DFT results

We ran HSE06 on the (001) surface of TiO(SO4) (C2/c) (ending in O over 3 O, from the bulk band edges) and found that its VBM depth below vacuum is 10.55 eV.

We ran r2SCAN+rVV10 with HSE06 band edges on a N dopant on a Se site in Rb2Se2 (P-62m) (site 2e at 0 0 0.3, in the growth that favours it most) and found that its formation energy for EF in the middle of the band gap is 4.00 eV.

When a La dopant on a Ba site in BaAg2S2 (P-3m1) (in the growth that favours it most) is calculated with r2SCAN with HSE06 band edges, the formation energy for EF in the middle of the band gap is 0.69 eV.

When an O dopant on a P site in beta-RuP4 (P-1) (site 2i at 0.27 0.43 0.45, in the growth that favours it most) is calculated with r2SCAN with HSE06 band edges, the formation energy for EF in the middle of the band gap is 2.24 eV.

When a complex of an Y dopant on a Zr site and a missing O atom in ordered Hf0.5Zr0.5O2 (Pc) (an ordered alloy) is calculated with HSE06, the charge-state transition level (2+/+) referenced to the VBM is 0.42 eV, the charge-state transition level (2+/+) under the CBM is 5.16 eV, the charge-state transition level (+/0) referenced to the VBM is 3.88 eV, the charge-state transition level (+/0) under the CBM is 1.71 eV, the charge-state transition level (0/-) referenced to the VBM is 4.40 eV and the charge-state transition level (0/-) under the CBM is 1.18 eV.

When an isolated Ni solute atom in Sc2Ru5GaSi2 (P4/mbm) is calculated with r2SCAN (remark: it replaces Ru; with a chemical potential of -0.24 eV for the replaced atom), the solution energy relative to the elemental solute is -0.24 eV.

When a neutral missing Mg atom in CaMg3SiN4 (I41/a) (site 16f at 0.02 0.09 0.06, Mg-rich) is calculated with r2SCAN, the unrelaxed defect formation energy is 6.00 eV and the ΔM_tot is 2 μ_B.

We ran r2SCAN on NiPt2Ag (0001) (R-3m) (Ag-terminated, with Pt beneath) and found that its workfunction is 4.72 eV.

We ran r2SCAN+U on Ba2YFe3O8 (101) (P4/mmm) (terminated by half a layer of O, with O and BaFe beneath, from the bulk band edges) and found that its VBM depth below vacuum is 3.94 eV.

When RbCON4H (001) (P-1) (O-terminated, with C beneath, from the bulk band edges) is calculated with HSE06, the VBM depth below vacuum is 6.12 eV.

When an Y dopant on a Ca site in cubic perovskite CsCaF3 is calculated with r2SCAN with HSE06 band edges (remark: further charges may be stable), the number of unpaired electrons in the +1 charge state is 0.00 and the number of unpaired electrons in the 0 charge state is 1.

When a self-trapped hole (STH) in LiN3 (C2/m) is calculated with r2SCAN, the E_trap is 0.56 eV, the trap level above the valence band edge is 1.48 eV, the structural distortion energy ΔE_dist is 0.92 eV and the hopping barrier is 0.05 eV.